Simulation summary

| compound | space group | system | functional | frequency of the lowest Γ-point optical mode (negative values denote imaginary frequencies) [cm⁻¹] |
|---|---|---|---|---|
| RhGaS | No. 31 | uniaxially strained by -1% along [010] | PBEsol | 85.14 |